DFT results

Q: What does DFT-PBE give for rhombohedral LiNbO$_{3}$ in R3c?
A: The calculated band gap E$_{g}$ is 3.53 eV.
As measured, it has a band gap of 4.0 eV (trigonal).

Task: estimate the DFT-PBEsol result for a (0001) film of CrSn2 (about 10 Å thick, with Mo for the outermost Cr).
Answer: net spin moment 0.48 μB per atom